- Ni16V6Si7 G-phase, neutral silicon vacancy (Vac(Si)) (site 2 of 2), 29-atom cell, from the pure elements: PET-OMat-S (machine-learned potential) formation energy 2.7 eV
- L12 AuPd3, neutral gold vacancy (VAu), 32-atom cell, Au-rich: LDA (remark: doubtful: it includes the strain energy of another functional's geometry) formation energy 2.4 eV